First-principles data

amorphous In-Ga-Zn oxide (In:Ga:Zn = 5:1:3), O atom (bonded to 1 In, 1 Ga and 2 Zn; 3.30 Å from the defect) at interstitial H (charge +1; as a hydroxyl; nearest metals In at 2.6 Å, Zn at 2.6 Å, In at 2.6 Å, In at 2.6 Å and In at 2.7 Å) by LAK on r2SCAN geometries (remark: such values missed their lab check; a learned potential made the glass; the sign means little, as η is near 1) → oxygen-17 quadrupolar coupling C_Q -2.01 MHz
amorphous phase of In-Ga-Zn-O with 1:2:1 cation stoichiometry, O atom (bonded to 1 In and 2 Ga at 1.87 to 2.09 Å), quenched, defect-free, sample ID 3 by LAK on r2SCAN geometries (remark: such values missed their lab check; a learned potential made the glass) → oxygen-17 quadrupolar coupling C_Q 4.65 MHz
amorphous In-Ga-Zn oxide (In:Ga:Zn = 2:1:1), O atom (bonded to 2 In, 1 Ga and 1 Zn; 3.47 Å from the defect) at an O vacancy (charge 0; the missing O was bonded to 2 In and 2 Zn; nearest metals Zn at 1.6 Å, In at 1.9 Å, In at 2.2 Å, Zn at 2.4 Å and In at 3.5 Å) by LAK on r2SCAN geometries (remark: such values missed their lab check; a learned potential made the glass) → oxygen-17 quadrupolar coupling C_Q -3.46 MHz
amorphous InGaZnO4, O atom (bonded to 3 In and 1 Ga; 3.47 Å from the defect) at an O vacancy holding two H (charge +2; as one H on metal and a hydroxyl; the missing O was bonded to 2 In, 1 Ga and 1 Zn; nearest metals In at 2.0 Å, Zn at 2.1 Å, Ga at 2.3 Å, In at 2.8 Å and Zn at 3.2 Å) by LAK on r2SCAN geometries (remark: such values missed their lab check; a learned potential made the glass; the sign means little, as η is near 1) → oxygen-17 quadrupolar coupling C_Q -1.46 MHz
a-In-Zn-O (cation ratio In:Zn = 1:3), O atom (bonded to 2 In and 2 Zn at 1.98 to 2.21 Å), quenched, defect-free, sample ID 2 by LAK on r2SCAN geometries (remark: such values missed their lab check; a learned potential made the glass) → oxygen-17 quadrupolar coupling C_Q 1.35 MHz
amorphous phase of In-Ga-Zn-O with 3:1:2 cation stoichiometry, O atom (bonded to 3 In and 1 Zn at 1.98 to 2.20 Å), quenched, defect-free, sample ID 3 by r2SCAN (remark: such values missed their lab check; a learned potential made the glass) → oxygen-17 quadrupolar coupling C_Q 1.18 MHz, EFG asymmetry parameter η 0.86
amorphous phase of In-Ga-Zn-O with 4:2:3 cation stoichiometry, O atom (bonded to 2 In and 1 Ga; 2.83 Å from the defect) at an O vacancy holding two H (charge 0; as two H on metals; the missing O was bonded to 3 In; nearest metals In at 2.0 Å, In at 2.2 Å, In at 2.3 Å, Ga at 3.0 Å and Zn at 3.1 Å) by r2SCAN (remark: such values missed their lab check; a learned potential made the glass) → oxygen-17 quadrupolar coupling C_Q 5.87 MHz, EFG asymmetry parameter η 0.25
a-Ga-Zn-O (cation ratio Ga:Zn = 5:1), O atom (bonded to 3 Ga; to 2 Ga and 1 Zn without the defect; 3.00 Å from the defect) at interstitial H (charge -1; as H on metal; nearest metals Ga at 1.5 Å, Ga at 1.8 Å, Ga at 3.0 Å, Ga at 3.1 Å and Ga at 3.2 Å) by LAK on r2SCAN geometries (remark: such values missed their lab check; a learned potential made the glass; usually not the lowest form at this charge; the sign means little, as η is near 1) → oxygen-17 quadrupolar coupling C_Q -3.50 MHz
Ga2O3 (amorphous), O atom (bonded to 3 Ga at 1.80 to 2.01 Å), quenched, defect-free, sample ID 3 by LAK on r2SCAN geometries (remark: such values missed their lab check; a learned potential made the glass) → oxygen-17 quadrupolar coupling C_Q 5.36 MHz
amorphous In-Ga-Zn oxide (In:Ga:Zn = 10:1:1), O atom (bonded to 4 In; 3.48 Å from the defect) at an O vacancy holding one H (charge +1; as H on metal; the missing O was bonded to 2 In and 1 Ga; nearest metals Ga at 2.0 Å, In at 2.4 Å, In at 2.7 Å, In at 3.1 Å and In at 3.3 Å) by HSE06 on r2SCAN geometries (remark: such values missed their lab check; a learned potential made the glass) → oxygen-17 quadrupolar coupling C_Q 2.76 MHz
amorphous In-Ga-Zn oxide (In:Ga:Zn = 5:1:6), O atom (bonded to 1 In, 1 Ga and 1 Zn; 3.05 Å from the defect) at an O vacancy holding one H (charge +1; as H on metal; the missing O was bonded to 2 In and 2 Zn; nearest metals Zn at 1.9 Å, In at 2.0 Å, In at 2.2 Å, Zn at 2.4 Å and Zn at 3.0 Å) by HSE06 on r2SCAN geometries (remark: such values missed their lab check; a learned potential made the glass; the sign means little, as η is near 1) → oxygen-17 quadrupolar coupling C_Q 3.86 MHz
amorphous phase of In-Ga-Zn-O with 1:1:4 cation stoichiometry, O atom (bonded to 1 In and 3 Zn; 2.70 Å from the defect) at interstitial H (charge -1; as H on metal; nearest metals Zn at 1.7 Å, Zn at 1.8 Å, Zn at 2.4 Å, Zn at 2.6 Å and Zn at 2.6 Å) by r2SCAN (remark: such values missed their lab check; a learned potential made the glass; usually not the lowest form at this charge) → oxygen-17 quadrupolar coupling C_Q 3.32 MHz, EFG asymmetry parameter η 0.56
amorphous phase of In-Ga-Zn-O with 2:1:2 cation stoichiometry, O atom (bonded to 3 In; to 4 In without the defect; 2.85 Å from the defect) at an O vacancy (charge +2; the missing O was bonded to 2 In and 2 Zn; nearest metals Zn at 1.8 Å, In at 2.3 Å, Zn at 2.9 Å, In at 2.9 Å and Zn at 3.2 Å) by HSE06 on r2SCAN geometries (remark: such values missed their lab check; a learned potential made the glass; the sign means little, as η is near 1) → oxygen-17 quadrupolar coupling C_Q -4.91 MHz
amorphous phase of In-Ga-Zn-O with 1:3:2 cation stoichiometry, O atom (bonded to 2 Ga and 1 Zn; 3.81 Å from the defect) at an O vacancy holding one H (charge -1; as H on metal; the missing O was bonded to 2 In and 1 Ga; nearest metals Ga at 1.8 Å, In at 1.8 Å, In at 2.0 Å, Ga at 3.2 Å and Ga at 3.2 Å) by LAK on r2SCAN geometries (remark: such values missed their lab check; a learned potential made the glass; it may ionize in a larger cell; metals trap two of the electrons, and in HSE06 such forms are almost never as stable as charge +1) → oxygen-17 quadrupolar coupling C_Q 4.91 MHz
a-In-Ga-O (cation ratio In:Ga = 1:2), O atom (bonded to 1 In and 3 Ga; 3.25 Å from the defect) at interstitial H (charge +1; as a hydroxyl; nearest metals Ga at 2.3 Å, In at 2.5 Å, In at 2.5 Å, Ga at 2.7 Å and Ga at 2.9 Å) by HSE06 on r2SCAN geometries (remark: such values missed their lab check; a learned potential made the glass) → oxygen-17 quadrupolar coupling C_Q 2.56 MHz
amorphous phase of In-Ga-Zn-O with 4:1:1 cation stoichiometry, O atom (bonded to 4 In at 2.09 to 2.26 Å), quenched, defect-free, sample ID 3 by HSE06 on r2SCAN geometries (remark: such values missed their lab check; a learned potential made the glass) → oxygen-17 quadrupolar coupling C_Q 2.39 MHz
In2O3 (amorphous), O atom (bonded to 4 In; 3.96 Å from the defect) at an O vacancy (charge +2; the missing O was bonded to 4 In; nearest metals In at 1.9 Å, In at 2.3 Å, In at 2.6 Å, In at 2.8 Å and In at 3.0 Å) by r2SCAN (remark: such values missed their lab check; a learned potential made the glass) → oxygen-17 quadrupolar coupling C_Q 1.19 MHz, EFG asymmetry parameter η 0.20
amorphous phase of In-Ga-Zn-O with 1:1:2 cation stoichiometry, O atom (bonded to 1 Ga and 3 Zn; 3.40 Å from the defect) at interstitial H (charge +1; as a hydroxyl; nearest metals Ga at 2.5 Å, Zn at 2.6 Å, Zn at 2.6 Å, Ga at 2.7 Å and In at 2.7 Å) by r2SCAN (remark: such values missed their lab check; a learned potential made the glass) → oxygen-17 quadrupolar coupling C_Q -4.62 MHz, EFG asymmetry parameter η 0.77
amorphous phase of In-Ga-Zn-O with 1:4:1 cation stoichiometry, O atom (bonded to 2 Ga and 1 Zn; 3.26 Å from the defect) at interstitial H (charge +1; as a hydroxyl; nearest metals In at 2.4 Å, Ga at 2.5 Å, Ga at 2.6 Å, Ga at 2.8 Å and Ga at 3.0 Å) by LAK on r2SCAN geometries (remark: such values missed their lab check; a learned potential made the glass) → oxygen-17 quadrupolar coupling C_Q 5.26 MHz
amorphous phase of In-Ga-Zn-O with 2:2:1 cation stoichiometry, O atom (bonded to 1 In and 2 Ga at 1.83 to 2.27 Å), quenched, defect-free, sample ID 8 by r2SCAN (remark: such values missed their lab check; a learned potential made the glass) → oxygen-17 quadrupolar coupling C_Q 4.78 MHz, EFG asymmetry parameter η 0.42
a-In-Zn-O (cation ratio In:Zn = 1:5), O atom (neighbours Zn at 2.01 Å (which has 4 O), Zn at 2.02 Å (4 O), In at 2.07 Å (4 O), Zn at 2.13 Å (5 O); 2.55 Å from the defect) at an O vacancy (charge 0; the missing O was bonded to 3 In and 2 Zn; nearest metals In at 1.5 Å, Zn at 2.2 Å, Zn at 2.3 Å, In at 2.6 Å and In at 2.6 Å) by LAK on r2SCAN geometries (remark: such values missed their lab check; a learned potential made the glass; the sign means little, as η is near 1) → oxygen-17 quadrupolar coupling C_Q -2.41 MHz, EFG asymmetry parameter η 0.92
amorphous phase of In-Ga-Zn-O with 2:1:3 cation stoichiometry, O atom (bonded to 3 In and 1 Zn at 2.01 to 2.36 Å), quenched, defect-free, sample ID 1 by HSE06 on r2SCAN geometries (remark: such values missed their lab check; a learned potential made the glass) → oxygen-17 quadrupolar coupling C_Q 2.11 MHz
a-In-Ga-O (cation ratio In:Ga = 1:1), O atom (bonded to 2 In and 2 Ga; 3.37 Å from the defect) at interstitial H (charge -1; as a hydroxyl; nearest metals Ga at 2.5 Å, In at 2.7 Å, Ga at 2.8 Å, In at 3.1 Å and Ga at 3.3 Å) by LAK on r2SCAN geometries (remark: such values missed their lab check; a learned potential made the glass; it may ionize in a larger cell; metals trap two of the electrons, and in HSE06 such forms are almost never as stable as charge +1; includes a lasting rearrangement of the glass; the sign means little, as η is near 1) → oxygen-17 quadrupolar coupling C_Q 3.00 MHz
a-Ga-Zn-O (cation ratio Ga:Zn = 2:1), O atom (bonded to 2 Ga and 1 Zn; 3.47 Å from the defect) at an O vacancy holding one H (charge +1; as H on metal; the missing O was bonded to 2 Ga and 1 Zn; nearest metals Ga at 1.8 Å, Zn at 2.2 Å, Ga at 2.8 Å, Ga at 3.1 Å and Ga at 3.3 Å) by HSE06 on r2SCAN geometries (remark: such values missed their lab check; a learned potential made the glass; the sign means little, as η is near 1) → oxygen-17 quadrupolar coupling C_Q -4.61 MHz